Calculated properties

TiCuAl (11-20) [P3m1] (5.6 Å slab) was studied in PET-OMat-S (machine-learned potential), where its surface energy equals 1.39 J/m2.
beta-Sn3N4 (0001) (8.7 Å slab) was studied in PBE+D3 (remark: doubtful: it includes the strain energy of another functional's geometry), where its surface energy equals 1.70 J/m2.
tetragonal CsO2 (100) (6.7 Å slab) was studied in GGA-PBE, where its surface energy equals 0.20 J/m2.
Within PBE+D3, CuPt-ordered InAlP2 (11-20) [R3m] (8.1 Å slab) (remark: doubtful: it includes the strain energy of another functional's geometry) is found to have a surface energy of 0.86 J/m2.
Within MACE-MPA-0 (machine-learned potential), Pt2B (10-10) [P63/mmc] (5.1 Å slab) is found to have a surface energy of 1.00 J/m2.
Ta2WCo9 (0001) [R-3m] (12.3 Å slab) was studied in GGA-PBEsol, where its surface energy equals 3.18 J/m2.
ZrGeO4 (100) [I-4m2] (7.6 Å slab) was studied in rigid-ion Morse (force field), where its surface energy equals 1.78 J/m2.
Within GGA-PBEsol, the (100) surface of GeSiO4 [P21] (4.4 Å film) is found to have a surface energy of 0.48 J/m2.
Within GGA-PBEsol, the (0001) surface of corundum-type In2O3 [R-3c] (9.7 Å film) is found to have a surface energy of 1.21 J/m2.
Within GGA-PBEsol, HfZrAu4 (100) [C2/m] (17.4 Å slab) is found to have a surface energy of 1.80 J/m2.
LuScO3 (11-20) [P3m1] (6.9 Å slab) was studied in DFT-LDA, where its surface energy equals 1.79 J/m2.
Within MACE-MPA-0 (machine-learned potential), Mn3Zn2Al (110) [P4/mmm] (7.8 Å slab) is found to have a surface energy of 1.62 J/m2.
Within GGA-PBE, the (100) surface of CoNi2Al3 [Cmmm] (4.0 Å film) (remark: doubtful: it includes the strain energy of another functional's geometry) is found to have a surface energy of 1.77 J/m2.
The (110) surface of KNaSe [F-43m] (5.2 Å film) was studied in SevenNet-0 (machine-learned potential), where its surface energy equals 0.18 J/m2.
The (110) surface of WGeSi [I4mm] (11.5 Å film) was studied in GGA-PBE (remark: doubtful: it includes the strain energy of another functional's geometry), where its surface energy equals 1.95 J/m2.
Within GGA-PBE, PtNiSi2 (010) [Pmc21] (11.7 Å slab) is found to have a surface energy of 1.96 J/m2.
Within r²SCAN, GaAl2As3 (11-20) [P3m1] (6.0 Å slab) is found to have a surface energy of 0.86 J/m2.
Within PET-MAD-S 1.6 (machine-learned potential), D022 TaAl3 (100) [I4/mmm] (3.8 Å slab) is found to have a surface energy of 2.13 J/m2.
Within GGA-PBE, Al2CS (11-20) [R3m] (6.9 Å slab) is found to have a surface energy of 1.17 J/m2.
zinc-blende GaP (110) [F-43m] (7.7 Å slab) was studied in GGA-PBE, where its surface energy equals 0.73 J/m2. In the lab, it shows a surface energy of 0.94 J/m² ((110) face, fracture energy, fracture experiments).
Within GGA-PBE, the (100) surface of rutile SnO2 [P42/mnm] (4.8 Å film) is found to have a surface energy of 1.05 J/m2.
Within GGA-PBE, YScN2 (100) [P4/nmm] (5.0 Å slab) is found to have a surface energy of 2.52 J/m2.
Fe2CoNi (001) [Cmcm] (4.1 Å slab) was studied in PET-OMat-S (machine-learned potential), where its surface energy equals 2.01 J/m2.
Within PBE+D3(BJ), CdZnSSe (11-20) [R3m] (8.1 Å slab) is found to have a surface energy of 0.53 J/m2.